With PBE0, we obtain for the Ta–Sc complex (Ta_Hf–Sc_Hf) in ferroelectric orthorhombic HfO2 a transition level above valence band (+1/0) of 0.95 eV, a transition level above valence band (0/-1) of 5.22 eV and a transition level above valence band (-1/-2) of 5.78 eV.
Calculations on O vacancy in tetragonal YOF (space group P4/nmm) with HSE (remark: further charges may be stable) yield a transition level above valence band (+2/+1) of 4.18 eV, a transition level below conduction band (+2/+1) of 2.46 eV, a transition level above valence band (+1/0) of 4.60 eV, a transition level below conduction band (+1/0) of 2.04 eV, a transition level above valence band (0/-1) of 6.04 eV and a transition level below conduction band (0/-1) of 0.60 eV.
Calculations on F substituting for O (F_O) in cubic Sc2O3 with r²SCAN yield a transition level above valence band (+1/0) of 4.42 eV and a transition level above valence band (0/-1) of 4.56 eV.
With r²SCAN, we obtain for the Ge–Ge complex (Ge_Si–Ge_Si) in α-quartz SiO2 (remark: Ge_Si–Ge_Si(-2) has rearranged away from the named sites; some electrons of Ge_Si–Ge_Si(-2) may be the host's own; the host may rearrange around Ge_Si–Ge_Si(-2)) a transition level above valence band (0/-2) of 6.06 eV.